Calculated properties

When Ta4N3 [I4/mmm, tetragonal] (+2.4% uniaxial strain along [001], other dimensions held) is calculated with DFT (LDA), the computed band gap is 0.00 eV.
When Cd3MgTe4 [C2/m, monoclinic] is calculated with DFT-r2SCAN (remark: doubtful: the cells may differ in a second way, such as a distortion that only some of them made, so their differences needn't come from the stated change), the mean distance to the nearest neighbour is 2.916 Å.
When Al3In2As3P2 [Imm2, orthorhombic] is calculated with PET-OMat-S (machine-learned potential), the elastic Debye temperature is 336.5 K.
We ran DFT-PBEsol on SnCaNa2Br6 [R3, rhombohedral] and found that its computed band gap is 3.33 eV.